PBEsol predicts that Rb2CdICl3 [Immm] (remark: doubtful: the cell and its end members may not have kept one structure) has an energy of mixing from Rb2CdCl4 and Rb2CdI4 in the I4/mmm structure of 51.72 meV/atom.